Computed values

bare Mo(110) surface, full inhibitor layer of tris(dimethylamino)(methyl)silane (bound by SiMe(NMe2)3 → SiC5H15N2* + C2H6N*), inhibitor coverage 1.3 nm⁻² (molecules), 1.54 nm² cell
functional: r²SCAN+rVV10
mean Si-Mo bond length to the surface: 2.52 Å
mean N-Mo bond length to the surface: 2.34 Å
average total Bader charge of the largest chemisorbed fragment of a molecule: -0.49 e
change in the cell's dipole moment from the uninhibited surface (positive if its positive end points outward): 1.66 e Å